Simulation summary

With r2SCAN ΔSCF, we obtain for an In atom (neighbours O at 2.17, 2.18, 2.18, 2.22, 2.22 and 2.43 Å; nearest metal In at 3.09 Å; 3.34 Å from the defect) at interstitial H (charge +1; as a hydroxyl; nearest metals Ga at 2.4 Å, Zn at 2.4 Å, Ga at 2.9 Å, Zn at 3.0 Å and In at 3.3 Å) in amorphous 2:1:2 indium-gallium-zinc oxide (remark: not checked against measurements; a learned potential made the glass; without the cell's charged background, about 0.2 eV higher per unit of positive charge) a core-level In 3d binding-energy shift (relative to its element's mean in the defect-free film) of 0.46 eV.

With DD-r2SCAN, we obtain for a P dopant on a N site (PN) in AlN (net magnetization 0 μB (q = +2), 1 μB (q = +1), metastable geometry for q = +2) (remark: a lower electronic state was found; one vibration describes it poorly; such barriers missed their lab check, and real ones can be far lower) a classical capture barrier from the configuration-coordinate curves (hole capture at charge +1) of 0.07 eV.

With HSE, we obtain for a Re dopant on a Si site (ReSi) in β-Si3N4 [P63/m] (charge +2, spin 1/2, about Cs symmetry, nucleus: Si with 4 N at 1.71 to 1.77 Å, 3.05 Å from the atom with the most spin) (remark: the isotropic part lacks core polarization) a principal ²⁹Si hyperfine value (smallest in size) of -32.2 MHz, a principal ²⁹Si hyperfine value (middle in size) of -32.6 MHz and a principal ²⁹Si hyperfine value (largest in size) of -40.8 MHz.

Calculations on Sn on Ge's site next to interstitial H in zinc-blende SiGe [F-43m] (an ordered alloy, charge 0, spin 1/2, about C3v symmetry, nucleus: Si with 4 Ge at 2.40 Å, 6.14 Å from the atom with the most spin, mean of 3 alike) with HSE (remark: this charge is never the stable one; sensitive to the k-mesh; rough, as it's sensitive to the k-mesh; the isotropic part lacks core polarization) yield an isotropic ²⁹Si hyperfine coupling a of -5.92 MHz and an axial ²⁹Si hyperfine coupling b (A∥ = a + 2b) of -1.69 MHz.

With ωB97M-V//ωB97X-D3(BJ), we obtain for gaseous Co(CO)(NO)(CNMe) (name: carbonyl(methyl isocyanide)(nitrosyl)cobalt) (remark: not checked against measurements; spin-contaminated) a vertical electron affinity of 0.35 eV.

Calculations on an O atom (bonded to 3 Ga; 3.27 Å from the defect) at interstitial H (charge +1; as a hydroxyl; nearest metals Ga at 2.4 Å, Zn at 2.5 Å, Zn at 2.6 Å, Ga at 2.7 Å and Ga at 3.0 Å) in amorphous ternary oxide containing gallium and zinc in a mole ratio of 2 to 1 with LAK on r2SCAN geometries (remark: such values missed their lab check; a learned potential made the glass; includes a lasting rearrangement of the glass) yield a quadrupole coupling C_Q of ¹⁷O of 5.16 MHz.

With r2SCAN+rVV10, we obtain for Ta(NMe2)5 adsorbed on GaN(0001), with OH on three in four of the top Ga atoms and H2O on the rest (intact molecule, surface coverage 0.95 nm^-2) (remark: the slab has an unscreened polarization field; the surface is metastable, as it has a lower form) a net Bader charge on the adsorbate of 0.02 e and a vacuum level shift on adsorption of -0.36 eV.

With HISS, we obtain for interstitial O in amorphous In-Ga oxide (In:Ga = 1:1) (at a site where it rests at charge 0 as a peroxide ion, with O bonded to In at 2.26 Å, In at 2.31 Å, In at 2.41 Å, and O bonded to In at 2.16 Å, In at 2.30 Å) (remark: a learned potential made the glass; not checked against measurements, and a related check on crystals missed; one site in one model) a transition level below conduction band (0/-2) of 1.47 eV and a transition level above valence band (0/-2) of 2.10 eV.

With PBEsol on HSE06 geometries, we obtain for an oxygen divacancy (VO–VO) in zircon-type ZrSiO4 (charge +1, spin 1/2, about C2v symmetry, nucleus: O with 1 Si at 1.65 Å and 2 Zr at 2.12 to 2.25 Å, 3.85 Å from the atom with the most spin, mean of 2 alike) an isotropic ¹⁷O hyperfine coupling a of 0.49 MHz, an axial ¹⁷O hyperfine coupling b (A∥ = a + 2b) of -1.29 MHz and a net spin on the atom (in its Voronoi cell) of 0.032 electrons.

Calculations on InGaZnO4:V (R3m, 11.1% substitution on the Ga site, [V] = 1.4×10²¹ cm⁻³) (crystal with separate Ga and Zn layers, neutral dopants in a periodic supercell, undoped r2SCAN lattice parameters, C_s site symmetry, without SOC) with r²SCAN (remark: not checked against measurements; another form is close in energy, and other methods may prefer it) yield a mean energy of the majority-spin V d level in the conduction band (above the valence band edge) of 3.32 eV, a bottom of the majority-spin V d level in the conduction band (above the valence band edge) of 3.14 eV, a top of the majority-spin V d level in the conduction band (above the valence band edge) of 3.39 eV, a filling of the majority-spin V d level in the conduction band of 0.0 % and a share on V of the majority-spin V d level in the conduction band of 76 %.

With rev-vdW-DF2, we obtain for H loss from cyclo[CCH2CH2CHCHCH2CHCH]* to the surface, giving cyclo[CCH2CH2CHCCH2CHCH]* + H*, on Rh(100) a C-H distance in the transition state (breaking bond) of 1.59 Å, a magnitude of the transition state's imaginary frequency (rigid slab) of 787 cm-1, a net Bader charge on the adsorbate in the transition state of -0.37 e and a zero-point correction to the forward barrier of -0.13 eV.

Calculations on HCOOH* dissociation into HCO* and OH* on Ir(111) with 2.9 preadsorbed CH2CHCH2 per nm² (in-plane cell area 1.03 nm²) with RPBE//rev-vdW-DF2 (remark: the reactant is unbound in this method, so this means little) yield an activation barrier from the adsorbed reactant of 0.79 eV.

Calculations on the Mg–Ta complex (MgHf–TaHf) in ordered Hf0.5Zr0.5O2 [Pc] (ordered alloy, lowest-energy configuration for each charge state) with r²SCAN (remark: the supercell may bias an open shell's anisotropy; not checked against measurements) yield a lowest principal value of the elastic dipole (positive if it expands the crystal) (charge -2, Fermi level at the valence band top) of -3.2 eV, a middle principal value of the elastic dipole (positive if it expands the crystal) (charge -2, Fermi level at the valence band top) of 2.7 eV and a highest principal value of the elastic dipole (positive if it expands the crystal) (charge -2, Fermi level at the valence band top) of 4.8 eV.

Calculations on the gas-phase ion-pair formation e⁻ + c-C4H3F5 → C4H2F5⁺ (SMILES FC1[CH]C(F)(F)C1(F)F) (rearranged) + H⁻ + e⁻ (parent molecule: 1,1,2,2,3-pentafluorocyclobutane) with CCSD(T)//ωB97X-D3(BJ) (remark: not checked against measurements) yield a thermochemical threshold energy at 0 K of 11.86 eV.

With r²SCAN, we obtain for an O atom (neighbours Ga at 1.81 Å (which has 4 O), Zn at 1.93 Å (4 O), Ga at 2.02 Å (4 O); 2.62 Å from the defect) at interstitial H (charge -1; as H on metal; nearest metals Ga at 1.6 Å, Zn at 2.7 Å, Ga at 3.1 Å, Ga at 3.2 Å and Zn at 3.3 Å) in amorphous 1:4:1 indium-gallium-zinc oxide (remark: such values missed their lab check; a learned potential made the glass; usually not the lowest form at this charge) a quadrupole coupling C_Q of ¹⁷O of 4.28 MHz and a field-gradient asymmetry η of 0.66.

With PBEsol ΔSCF on r2SCAN+rVV10 geometries, we obtain for a Se atom (bonded to 2 H, and to Al of the surface) of intact adsorbed H2Se on clean α-Al2O3(0001) surface (coverage 0.73 × 10¹⁴ cm⁻²) (remark: its lab check passed, but had no case like this; its calibration, in a metal, may not carry over; at best metastable, as a reacted form is lower) a core-level Se 3d5/2 binding energy (from the vacuum level of the adsorbate-free surface, calibrated to one measured line) of 61.72 eV.

With HSE, we obtain for V_As near the Al2O3/InAs(001) interface (In-terminated InAs) (2.0 Å deep in InAs, measured from interface 1 (upper cation-terminated (001) face of InAs against Al2O3), 4 In neighbours) (remark: one site in one model; one charge is only metastable; includes a wider rearrangement of the stack; the defect moves or rebonds away from this site; not converged with the cell's size; this method missed its lab check) a transition level above valence band of InAs (+3/+2) of 0.39 eV, a transition level below conduction band of InAs (+3/+2) of -0.14 eV, a transition level above valence band of amorphous Al2O3 (+3/+2) of 2.73 eV, a transition level below conduction band of amorphous Al2O3 (+3/+2) of 2.71 eV, a transition level above valence band of InAs (-1/-3) of 1.50 eV and a transition level below conduction band of InAs (-1/-3) of -1.25 eV.

Calculations on the gas-phase abstraction ScCp2Cl + H → ScCp2 + HCl with transition-state theory with Eckart tunneling on ωB97M-V//ωB97X-D3(BJ) (remark: not checked against measurements) yield a log10 of the rate constant in cm³ molecule⁻¹ s⁻¹ (100 °C, high-pressure limit) of -14.6, a log10 of the rate constant in cm³ molecule⁻¹ s⁻¹ (200 °C, high-pressure limit) of -13.7, a log10 of the rate constant in cm³ molecule⁻¹ s⁻¹ (300 °C, high-pressure limit) of -13.1 and a log10 of the rate constant in cm³ molecule⁻¹ s⁻¹ (400 °C, high-pressure limit) of -12.6.

With HSE06 on r2SCAN geometries, we obtain for a Zn atom (bonded to 4 O; to 5 O without the defect; 3.64 Å from the defect) at interstitial H (charge -1; as a hydroxyl; nearest metals In at 2.6 Å, Ga at 2.6 Å, In at 2.7 Å, Ga at 2.8 Å and In at 2.8 Å) in amorphous 2:3:1 indium-gallium-zinc oxide (remark: such values missed their lab check; a learned potential made the glass; metals trap two of the electrons, and in HSE06 such forms are almost never as stable as charge +1; includes a lasting rearrangement of the glass) a quadrupole coupling C_Q of ⁶⁷Zn of -26.7 MHz.

With PBEsol + non-self-consistent spin-orbit coupling on rescaled r2SCAN geometries, we obtain for a free-standing (110) slab, 2.97 nm thick, of Al2Au [Fm-3m] (14-monolayer film, J ∥ [1-10], 300 K) (remark: not checked against measurements) a ballistic conductance per width of 23.1 G₀/nm, a ballistic conductance per cross-sectional area of 0.604 ×10¹⁵ S/m², a ratio to the bulk's ballistic conductance per area of 0.907 and a ratio to the bulk's conductivity (at the same constant relaxation time) of 0.780.

Calculations on ScCp2Cl adsorbed on Al/Sc-terminated Al3Sc(111) precovered with 10.3 Sc per nm² (in-plane cell area 2.03 nm²) with r2SCAN+rVV10//rev-vdW-DF2 (remark: the same calculation in rev-vdW-DF2 missed its lab check on clean surfaces; the program warned about an electronic state; an adsorbed state may be short-lived; it may split as it lands; it binds differently on the clean surface) yield a change in adsorption energy from the clean surface (positive if weaker) of -1.96 eV.

Calculations on a bilayer of H-WSTe (Te-W-S from the bottom) on H-WSTe (S-W-Te from the bottom) in AbA CbC stacking (stacking notation starts at the bottom, capitals mark anions) with rev-vdW-DF2 (remark: not checked against measurements) yield an interlayer shear mode of rigid layers of 4.8 cm-1 and an interlayer breathing mode of rigid layers of 22.5 cm-1.

With RPBE on r2SCAN geometries, we obtain for an In dopant on a W site (InW) in WC [P-6m2] (remark: not checked against measurements) a solution energy (against bulk In and bulk W) of 5.93 eV.

Calculations on Hf(NEtMe)4 adsorbed on Si(100)-(2×1), with one F on each dimer atom (intact molecule, surface coverage 0.42 nm^-2) with RPBE-D3//r2SCAN+rVV10 (remark: not checked against measurements; partly dissociated, with a bond stretched by over 18%; at best metastable, as a reacted form is lower in r2SCAN+rVV10) yield an adsorption energy (negative if bound) of -0.68 eV.